Simulation summary

When an O atom (neighbours Ga at 1.93 Å (which has 4 O), Zn at 2.01 Å (5 O), Zn at 2.06 Å (4 O), In at 2.23 Å (6 O); 3.59 Å from the defect) at an O vacancy (charge +2; the missing O was bonded to 1 In and 3 Zn; nearest metals Zn at 2.0 Å, In at 2.2 Å, Zn at 2.4 Å, Zn at 2.7 Å and Zn at 3.3 Å) in glassy InGaZnO4 is calculated with HSE06 ΔSCF on r2SCAN geometries (remark: not checked against measurements; a learned potential made the glass; includes a lasting rearrangement of the glass; without the cell's charged background, about 0.2 eV higher per unit of positive charge), the O 1s binding energy relative to the average for oxygen in the defect-free film is 0.35 eV.